Computed values

* OH-terminated α-Al2O3(0001) with a bridging OH density of 15.3 nm⁻², ordered monolayer of the aminosilane C8H21NSi (O-H* + R-SiMe2(NMe2) → O-SiMe2R* + HNMe2, R = butyl), surface density 3.41 molecules per nm², 2 in each cell: r2SCAN+rVV10 on rev-vdW-DF2 geometries (remark: this kind of calculation missed its lab check; such changes were mostly too negative) WF shift vs. uncoated substrate (flat-band vacuum-level step) 0.48 eV
* clean Cu(100), ordered monolayer of the alkyne C6H10 (R-C≡CH → RCC* + ½ H2, R = butyl), surface density 4.51 molecules per nm², 2 in each cell: optB88-vdW on rev-vdW-DF2 geometries (remark: this kind of calculation missed its lab check; such changes were mostly too negative; noisy by about 0.05 eV) work function change upon coating -1.68 eV
* clean Ru(0001), ordered monolayer of the thiol C2H6S (R-SH → RS* + ½ H2, R = ethyl), surface density 4.54 molecules per nm², 2 in each cell: r2SCAN+rVV10 on rev-vdW-DF2 geometries (remark: this kind of calculation missed its lab check; such changes were mostly too negative) work function change upon coating -2.40 eV
* clean monoclinic HfO2(001), ordered monolayer of the carboxylic acid C11H5F17O2 (R-COOH → RCOO* + H*, R = 1H,1H,2H,2H-perfluorodecyl, H* on a surface anion), surface density 1.9 molecules per nm², 1 in each cell: optB88-vdW on rev-vdW-DF2 geometries (remark: this kind of calculation missed its lab check; such changes were mostly too negative; includes a rearrangement of the surface) WF shift vs. uncoated substrate (flat-band vacuum-level step) -0.25 eV
* clean monoclinic ZrO2(-111), ordered monolayer of the carboxylic acid C13H26O2 (R-COOH → RCOO* + H*, R = dodecyl, H* on a surface anion), surface density 4.51 molecules per nm², 2 in each cell: BEEF-vdW on rev-vdW-DF2 geometries (remark: this kind of calculation missed its lab check; such changes were mostly too negative) WF shift vs. uncoated substrate (flat-band vacuum-level step) -1.18 eV
* clean Mo(110), ordered monolayer of the carboxylic acid C12H24O3 (R-COOH → RCOO* + ½ H2, R = 11-hydroxyundecyl), surface density 3.58 molecules per nm², 1 in each cell: r2SCAN+rVV10 on rev-vdW-DF2 geometries (remark: this kind of calculation missed its lab check; such changes were mostly too negative; a carboxylate has bent over, and binds through its carbon too) work function change upon coating -0.87 eV
* clean Co(0001), ordered monolayer of the phosphonic acid C11H25O3P (R-PO(OH)2 → RPO3H* + ½ H2, R = undecyl), surface density 4.76 molecules per nm², 1 in each cell: r2SCAN+rVV10 on rev-vdW-DF2 geometries (remark: this kind of calculation missed its lab check; such changes were mostly too negative) work function change upon coating -1.78 eV
* bare Ag(111), ordered monolayer of the thiol C10H5F17S (R-SH → RS* + ½ H2, R = 1H,1H,2H,2H-perfluorodecyl), 2.78 molecules per nm², 1 per cell: r2SCAN+rVV10 on rev-vdW-DF2 geometries (remark: this kind of calculation missed its lab check; without the metal adatoms that real thiolates bind; such changes were mostly too negative) work function change upon coating 0.46 eV
* pristine anatase TiO2(101), ordered monolayer of the amine C4H11N (R-NH2 → RNH2*, R = butyl), surface density 5.17 molecules per nm², 2 in each cell: rev-vdW-DF2 (remark: this kind of calculation missed its lab check; such changes were mostly too negative) WF shift vs. uncoated substrate (flat-band vacuum-level step) -2.91 eV
* bare TiN(100), ordered monolayer of the phosphonic acid C8H19O3P (R-PO(OH)2 → RPO3H* + ½ H2, R = octyl), 4.48 molecules per nm², 2 per cell: rev-vdW-DF2 (remark: this kind of calculation missed its lab check; such changes were mostly too negative) work function change upon coating 0.37 eV
* (101)-oriented α-cristobalite SiO2 with 4.9 × 10¹⁴ single ≡Si-OH groups per cm², ordered monolayer of the silanetriol C2H8O3Si (O-H* + R-Si(OH)3 → O-Si(OH)2R* + H2O, R = ethyl), surface density 4.9 molecules per nm², 2 in each cell: rev-vdW-DF2 (remark: this kind of calculation missed its lab check; such changes were mostly too negative; the silanes aren't cross-linked) WF shift vs. uncoated substrate (flat-band vacuum-level step) -0.18 eV
* clean monoclinic WO3(001), ordered monolayer of the carboxylic acid C13H10O2 (R-COOH → RCOO* + H*, R = biphenyl-4-yl, H* on a surface anion), surface density 1.84 molecules per nm², 1 in each cell: rev-vdW-DF2 (remark: this kind of calculation missed its lab check; such changes were mostly too negative; protons moved, so the layer isn't quite the equation's product) WF shift vs. uncoated substrate (flat-band vacuum-level step) -1.56 eV
* H:Ge(100)-(2×1) with one Ge–H bond per dimer atom, ordered monolayer of the alkene C8H8 (Ge-H* + R-CH=CH2 → Ge-CH2CH2R*, R = phenyl), surface density 3.13 molecules per nm², 2 in each cell: rev-vdW-DF2 (remark: this kind of calculation missed its lab check; such changes were mostly too negative) WF shift vs. uncoated substrate (flat-band vacuum-level step) -0.51 eV
* clean W(110), ordered monolayer of the alcohol C12H26O (R-OH → RO* + ½ H2, R = dodecyl), surface density 4.72 molecules per nm², 1 in each cell: r2SCAN+rVV10 on rev-vdW-DF2 geometries (remark: this kind of calculation missed its lab check; such changes were mostly too negative) work function change upon coating -2.49 eV
* clean Cu2O(111) surface, ordered monolayer of the thiol C6H5F9S (R-SH → RS* + H*, R = 1H,1H,2H,2H-perfluorohexyl, H* on a surface anion), surface density 3.23 molecules per nm², 1 in each cell: optB88-vdW on rev-vdW-DF2 geometries (remark: this kind of calculation missed its lab check; such changes were mostly too negative; a non-stoichiometric surface may be more stable; includes a rearrangement of the surface) WF shift vs. uncoated substrate (flat-band vacuum-level step) -0.63 eV